Calculated properties

compound, space group, case, measured, theory, remark, computed band gap E_g [eV]
β-silver aluminate, -, +1.5% strain applied along the [010] axis, "unstrained AgAlO2 (orthorhombic β, Pna21): band gap 2.95 eV", HSE06, -, 2.37
Sr2UMgO6, Fm-3m, -, -, HSE12s, -, 4.61
Fe₅Ru₄Si₃, #44, with the lattice vectors of Fe₅Co₄Si₃, -, HISS, -, 0.00
Mn2FeAs, F-43m, +0.5% uniaxial strain along [111], -, PBEsol, -, 0.00
LaV₂O₆, #12, (010)-plane biaxial strain: +1.5%, -, HSE06, -, 0.00
Sc₂Hf₅ZrN₈, #139, 6 GPa, -, PBEsol, -, 0.00
Ta4V3CrFe4, P2/m, -, -, HSE06, -, 0.00
UCo₃, #166, (0001)-plane biaxial strain: +4.5%, -, PBEsol, -, 0.00
SrAg2SeTe, P3m1, -, -, rev-vdW-DF2, -, 0.19
LaAuAg, #107, -, -, HISS, -, 0.00
InSbS₂, #160, "+1.5% biaxial strain in (0001), no Poisson relaxation", -, r2SCAN, -, 0.82
C₈H₁₂, #15, 2 GPa, -, r2SCAN+D3(BJ), -, 6.33
In₂Al₅P₃As₄, #160, 4 GPa, -, SCAN, -, 0.95
Cu2ZnGeS4, Ama2, "+1.5% biaxial strain in the (100) plane, other dimensions held", unstrained Cu2ZnGeS4 (phase not stated): band gap 1.95 eV, AM05, -, 0.00
PuGe2, P6/mmm, -, -, HISS, not the ground state, 0.00
B2PAs, R3m, +2.4% biaxial strain in the (10-10) plane, -, HSE06, -, 1.46